* tetragonal MnPbSeTe (P4mm, #99): r2SCAN+rVV10 (remark: not the ground state) computed band gap 0.0 eV
* hexagonal YZn3As3 (P63/mmc, #194): DFT-HSE06 computed band gap 0.8 eV
* tetragonal Pb3SnTe4 (P4/mmm, #123): DFT-PBEsol computed band gap 0.2 eV
* orthorhombic La2RhGa (Amm2, #38): DFT-HSE06 computed band gap 0.0 eV
* w-BN (P63mc, #186), -1.2% uniaxial strain along [1-100]: DFT-HSE06 computed band gap 6.6 eV; vs experiment: unstrained BN (h-BN, P63/mmc): band gap 5.9 eV (approximate)
* rhombohedral Ba2NCl (R-3m, #166): AM05 computed band gap 1.0 eV
* tetragonal ordered CsAgSe0.5Te0.5 (P4mm, #99), on the lattice of Cs2Na2SeTe: SCAN0 computed band gap 2.4 eV
* clinosafflorite (CoAs2), +0.5% uniaxial strain along [010]: DFT-PBEsol (remark: doubtful: the gap is so narrow that the bands may be crossed or inverted) computed band gap 0.1 eV; vs experiment: unstrained CoAs2 (P21/c): band gap 0.35 eV (thermal gap, approximate)
* monoclinic HfZrCo2Zn (C2, #5): DFT-HSE06 computed band gap 0.0 eV
* tetragonal Cu2CrS4 (P-42m, #111): r2SCAN+rVV10 computed band gap 0.4 eV
* trigonal Mo6BGe2 (P-31m, #162): DFT-HSE06 computed band gap 0.0 eV
* monoclinic ordered Ca2SnTe0.5Se2.5 (C2/m, #12): DFT-HSE06 computed band gap 1.7 eV
* orthorhombic MgGePN (I212121, #24): DFT-HSE06 computed band gap 1.1 eV
* rhombohedral K2SrGeCl6 (R3, #146): DFT-r2SCAN computed band gap 4.3 eV
* trigonal TiNbNi2Zn2 (P-3m1, #164), at 10 GPa: DFT-HSE06 computed band gap 0.0 eV
* orthorhombic TiRu7 (Cmm2, #35): DFT-r2SCAN computed band gap 0.0 eV